Simulation summary

[RPBE] Sn impurity at the Sigma 3 (112) symmetric tilt boundary about [1-10] in bcc W, solute coverage of one atom per 0.74 nm² (remark: the same calculation in r2SCAN missed its lab check): E_seg at the most favorable segregation site, relative to a substitutional site in bulk W (negative if bound) = -0.42 eV
[DFT (PBEsol)] Zn at the coincidence-site interface joining W(001) to TiN(001), Γ = 1/0.80 atoms/nm², 8:9 interface supercell, twisted by 45°, TiN lattice strained -0.2% and -0.2% (remark: not checked against measurements; an idealized interface, with no sites tried inside the TiN): E_seg at the most favorable segregation site, relative to a substitutional site in bulk W (negative if bound) = -1.81 eV